Computed values

## gas-phase reaction AlH2(Me-amd) → AlH(CH3NC(CH2)NCH3) + H2, Me-amd: N,N'-dimethylacetamidinate
PBE0-D3(BJ) results
remark: the same calculation in ωB97M-V missed its lab check on main-group barriers
transition-state enthalpy relative to reactants at 298 K, one step: 201.0 kJ mol⁻¹
ΔS‡(298 K, 1 bar), single step: -42 J/(mol K)

## non-crystalline Al2O3 with 7.2 surface OH groups per square nanometer, tricarbonyl(cycloheptatriene)molybdenum adsorbed on a full inhibitor layer of (dimethylamino)trimethylsilane (bound by SiMe3(NMe2) + H* → SiC3H9* + C2H7N; 2.7 per nm²), less one molecule per cell,, surface cell area 1.11 nm², p = 10 Pa
transition-state theory on rev-vdW-DF2//r2SCAN+rVV10 results
remark: not checked against measurements; one patch of a glass that a learned potential made; the slab has a lower form; with estimated vibrations
log10(θ) at adsorption-desorption equilibrium for the intact molecule, 250 °C, reactions ignored: -8.2

## the gas-phase dissociation ZnCl(OAc)⁻ → Zn(OAc)⁻ (rearranged) + Cl
ωB97M-V//ωB97X-D3(BJ) results
remark: not checked against measurements
fragmentation energy at 0 K: 3.47 eV

## dissociative electron ionisation of isolated Si(O)HBr to Si(O)H⁺ + Br + 2e⁻ (cation rearranged)
ωB97M-V//ωB97X-D3(BJ) results
remark: not checked against measurements
thermodynamic threshold energy at 0 K: 9.70 eV

## Langmuir–Hinshelwood step HCOOH* + Cl* → HCOO* + HCl* on the (111) surface of Rh precovered with 6.0 Cl per nm², slab area 1.01 × 10⁻¹⁴ cm² per cell
optB88-vdW//rev-vdW-DF2 results
remark: the same calculation in rev-vdW-DF2 missed its lab check on clean surfaces' barriers
ETS − EIS, with the reactants adsorbed separately as the initial state: 0.81 eV
transition-state energy relative to the separately adsorbed products: 0.42 eV
change in transition-state energy from the clean surface, with both energies relative to the gas: 0.47 eV

## amorphous InGaZnO4 cooled from the melt at 270 K/ps, In atom (bonded to 6 O at 2.11 to 2.35 Å), defect-free, melt-quenched sample 7
r2SCAN meta-GGA results
remark: such values missed their lab check, which had only other elements; a learned potential made the glass
QCC C_Q for In-115: -181 MHz
asymmetry parameter η of the electric field gradient tensor: 0.09

## near-interface regular oxygen atom, a-HfO2 on a-InGa3Zn2O8, 0.7 Å into the amorphous InGa3Zn2O8 from interface 1, total charge +1, reaction: O-H → H on another O, sought towards the channel's middle
r2SCAN meta-GGA results
remark: one path at one site in one model; not checked against measurements
forward reaction barrier: 0.66 eV
barrier height for the reverse reaction: 0.55 eV
ΔE = E_final − E_initial: 0.11 eV

## rearranged form of amorphous SiO2 with F, recoil ejection of F from the surface, F knocked outward at 0° to the surface normal, no atom higher, 1 F-Si bond to the substrate, 1.45 nm² supercell at 0 K
r2SCAN molecular dynamics results
remark: not checked against measurements; a learned potential made the glass; from the kinematics of one elastic head-on hit from behind, so not a sputtering threshold
min. He ion impact energy for threshold recoil: 14.9 eV
min. Ne ion impact energy for threshold recoil: 8.58 eV
min. Ar ion impact energy for threshold recoil: 9.81 eV
min. Kr ion impact energy for threshold recoil: 14.2 eV
min. Xe ion impact energy for threshold recoil: 19.4 eV
threshold electron energy for knock-on ejection: 69.5 keV